Simulation summary

r2SCAN run on L12 HfRh3, Zr substitutional on Hf, site fraction 1/8 finished: DOS near EF (about ±0.4 eV) = 0.800 states/eV per atom
HSE06@PBE run on (100)-oriented HgZn2S2Se surface (Imm2, No. 44), slab thickness = 3.9 Å finished: calculated energy gap = 3.03 eV
PBE run on Ga2AlP3 (P3m1), (11-20) surface, 5.8 Å film finished: valence band maximum below the vacuum level = 5.49 eV
PBEsol run on ScZnAlO4 (R3m), neutral O vacancy (next to 1 Al and 3 Zn), under -3% of biaxial strain in the (0001) plane (on the ordered crystal's own axes), 28-atom cell finished: average outward relaxation of the first-neighbor shell around the defect = -0.135 Å, largest displacement of a host atom = 0.278 Å
r2SCAN run on (001)-oriented Zr2N surface (P4_2/mnm, No. 136), slab thickness = 6.5 Å (remark: doubtful: it includes the strain energy of another functional's geometry) finished: γ_surf = 2.34 J/m^2
TPSS run on HfZrTi2Si8 (Cm) finished: DOS near EF (about ±0.4 eV) = 0.287 states/eV per atom
WC run on ilmenite-type MnGeO3 (R-3) finished: calculated widest gap in the density of states around EF = 1.252 eV, calculated occupied-unoccupied gap = 1.252 eV
revPBE+D3(BJ) run on Li3BaGaTe4 (P-43m, No. 215), neutral Te-on-Li antisite, calculated in a cell of 36 atoms finished: total spin moment ms of the cell = 1 μ_B, maximum site-projected spin moment = 0.502 μ_B